DFT results

amorphous Si₃N₄ slab bearing 4.3 NH₂ and 4.3 NH per square nanometer of surface, etch step (*N)3SiF + HF(g) + HF(g) → (*N)2SiF2 + *NH + HF(g) (HF breaking the Si-N back bond, with a second HF as the proton's relay), reacting Si: initial d(Si-F) = 1.60 Å, d(Si-N) = 1.73, 1.76, 1.78 Å, 1.78 Å bond broken, 1.16 nm² supercell
functional: transition-state theory on HSE06-D3(BJ)//r2SCAN+rVV10
remark: r2SCAN+rVV10 missed its lab check on barriers; a higher saddle may lie on the way; a proton is already shared or passed in the adsorbed state; its edge-sharing tetrahedra may be unusually reactive; one patch of a glass that a learned potential made; one site of one small amorphous model; the surface is metastable, as it has a lower form
log₁₀[k(25 °C)/s⁻¹] for reaction from the adsorbed complex: -2.4
log₁₀[k(250 °C)/s⁻¹] for reaction from the adsorbed complex: 4.1
log₁₀[k(600 °C)/s⁻¹] for reaction from the adsorbed complex: 7.6

single Ag adatom on 3%-biaxially-tensile-strained monolayer MoS₂
functional: PBEsol
remark: the same calculation in r2SCAN+rVV10 missed its lab check on metal adatoms
adsorption energy referenced to the isolated gas-phase atom (negative if bound): -0.871 eV

the reaction Si2H6* → SiH3SiH2* + H* on Co/Si-terminated CoSi(100) precovered with 3.4 CO per nm², 1.17 nm² cell
functional: optB88-vdW//rev-vdW-DF2
remark: not checked against measurements; it may split as it lands
energy of reaction with all species adsorbed separately: -0.40 eV

the fifth intermediate in the aqueous cleavage of the Ge-O bond of Ge(OH)3-OGe(OH)3 (a cluster model of GeO2) by oxalic acid, 3 further explicit waters, etchant at 1 mol/L, associative path; at this point: adduct
functional: ωB97M-V/SMD//B3LYP-D4
bond order (Wiberg) of the Ge–O linkage to the departing fragment: 0.33
IAO charge on the central Ge atom: 1.70 e
IAO atomic charge on the departing O atom: -0.79 e